Simulation summary

compound & system & method & mean internuclear distance r of the bonds taking part in the stretch [Å] & bond-projected interatomic force constant in Cartesian coordinates [eV/Å²] & H···Cl hydrogen bond distance [Å] \\
\hline
alpha-cristobalite SiO$_{2}$ (101) surface carrying 4.9 × 10¹⁴ single silanols/cm² & band of the O-H stretch of hydrogen-bonded OH bonded to Si (one mode per cell) at the reacting site before the step O-MoCl4* + BEt3 → O-MoEtCl3* + BEt2Cl (earlier: MoCl5 binds at O-H and loses Cl as HCl), in-plane cell area of 1.6 nm² & r2SCAN+rVV10 & 0.969 & 45.4 & 2.28 \\